DFT results

[r2SCAN+rVV10] AuAl5Te8 (P-42m): distance to the next valence band = 0.00 eV
[r2SCAN+rVV10] Cs2ThI4Br2 (C2/m): distance to the next valence band = 0.12 eV
[r2SCAN] KBaVO4 (Pnma): distance to the next valence band = 0.00 eV
[r2SCAN] protonated hexatitanate (C2/m): distance to the next valence band = 0.00 eV